At the r2SCAN+U shifted to the HSE06 gap level, RbTl2MoF6 (space group No. 14) shows a threshold energy for direct absorption of 1 per micrometer of 3.81 eV, a computed absorption threshold measured from the band-gap energy of 0.76 eV, a threshold energy for direct absorption of 10 per micrometer of 5.27 eV, a direct-transition absorption coefficient α(589 nm) of 0.00 per μm and an ideal solar cell efficiency for a 0.5 μm thick absorber with direct absorption only of 0.7 %.
At the r2SCAN level, ZrCoIrSn (space group No. 216) shows a real part of the dielectric constant at a wavelength of 633 nm of 19 and a dielectric loss factor ε″ at 633 nm wavelength of 15.